First-principles data

We ran DD-PBE0 on HSE06 geometries on substitutional F on the O site adjacent to an O vacancy in monoclinic hafnium dioxide (P2_1/c, No. 14) (charge -2, spin 1/2, on the O site with 4 Hf at a mean 2.20 Å and the O site with 3 Hf at a mean 2.08 Å, about C1 symmetry, nucleus: Hf with 6 O at 2.06 to 2.32 Å, with the most spin) (remark: hardly checked against measurements for such a metal; the orbital term is left out, and may be large; the isotropic part lacks core polarization) and found that its A_iso(¹⁷⁷Hf) is 1.27 MHz and its b(¹⁷⁷Hf) in A∥ = a + 2b is 6.68 MHz.